Simulation summary

r2SCAN+U+rVV10 run on NiGeO3(0001) surface (R-3, no. 148) finished: surface energy γ = 1.30 J m⁻²
r2SCAN run on Mn2FeB2(201) surface (P4/mbm, no. 127) finished: ΔE_O* (r2SCAN) = -1.224 eV
r2SCAN run on tetragonal LaFeAsO finished: largest atomic magnetic moment = 2.91 μ_B, μ_0M_s = 0.00 T, ferromagnetic stabilization energy relative to the lowest competing magnetic order = -332 meV per magnetic atom [experimental value: ordered moment 0.63 μB (for Fe, neutron scattering)]
r2SCAN run on TaIr8As23(110) surface (Pm, no. 6) (remark: may be polar) finished: surface energy γ = 1.25 J m⁻²
r2SCAN+rVV10 run on ZnBe2S3 (Fdd2, no. 43) finished: flatness of the equilibrium crystal habit = 1
r2SCAN+rVV10 run on Bi3AsTe3 (P21/m) finished: modulus of rigidity (G) = 18 GPa, Young's modulus (Y) = 45 GPa
r2SCAN run on NbGe (P213), dilute Sn solute finished: enthalpy of dissolution per Sn atom = 0.71 eV, heat of solution of tin at its solubility limit = 0.71 eV, Sn impurity relaxation volume Ω_rel = 6.2 Å³
r2SCAN run on Y11Ge10 (I4/mmm, no. 139) finished: net spin moment = 0.00 μB/atom
r2SCAN+rVV10 run on LiInSnO4 (P4122) finished: mass per unit volume = 5.99 g/cm3, energy relative to competing phases = 57 meV/atom, E_coh per atom = 4.68 eV atom⁻¹
r2SCAN run on BaAu2(10-11) surface (P6/mmm, no. 191) finished: r²SCAN adsorption energy E_ads of molecularly adsorbed N2 = -0.15 eV
a calculation of effective masses (r2SCAN on HSE06's structure, without spin-orbit coupling) run on InTaO3 (C2/m, no. 12) finished: m*_DOS,e = 1.01 mₑ, hole DOS mass = 4.41 mₑ, mean hole effective mass m_h* = 2.20 mₑ, minimum CB to CB+1 separation ΔE_min around the CBM = 0.47 eV, minimum directional electron effective mass = 0.51 mₑ, heaviest principal electron mass = 0.82 mₑ
r2SCAN run on Ca16Al24Cr3O60(SeO4) (I-4) finished: volume per atom = 14.8 Å3/atom
r2SCAN run on ZrSi2O6 (C2/c, no. 15) finished: modulus of rigidity (G) = 57 GPa, Young's modulus (Y) = 144 GPa
r2SCAN run on PuIn5 (Cmmm) finished: net spin moment = 0.00 μB/atom
r2SCAN run on Ba18Sr35HgO54 (P1, no. 1) finished: mass per unit volume = 5.51 g/cm3, energy relative to competing phases = 30 meV/atom, E_coh per atom = 5.18 eV atom⁻¹
r2SCAN run on Ge3Te4(0001) surface (R-3m, no. 166) finished: surface energy γ = 0.06 J m⁻²
r2SCAN run on Rb2Sc2B2TeO10 (P21/c, no. 14) finished: volume per atom = 12.2 Å3/atom
r2SCAN run on Ti3BeP2 (Pnma, no. 62) finished: B_0 = 164 GPa
r2SCAN run on Na2TlGdCl6 (R-3, no. 148) finished: volume per atom = 30.4 Å3/atom
r2SCAN run on LiAg7 (P4/mmm, no. 123) finished: B_0 = 88 GPa
LDA run on ZrNb5C4(11-2) surface (C2/m, no. 12) finished: surface energy γ = 2.39 J m⁻²
r2SCAN+rVV10 run on Ca4Cd3Pb (I4/mmm, no. 139) finished: modulus of rigidity (G) = 27 GPa, Young's modulus (Y) = 65 GPa
r2SCAN run on CaLaCd4 (Imm2, no. 44) finished: net spin moment = 0.00 μB/atom
r2SCAN run on Li2SbF5(20-1) surface (Cm, no. 8) finished: surface energy γ = 0.32 J m⁻²